Computed values

Q: What does DFT-r2SCAN give for a dilute P solute in Ni3Si [Pm-3m] (remark: it replaces Si)?
A: The solution enthalpy at the solid solubility limit is 0.67 eV and the volume change is -0.4 Å³ per solute atom.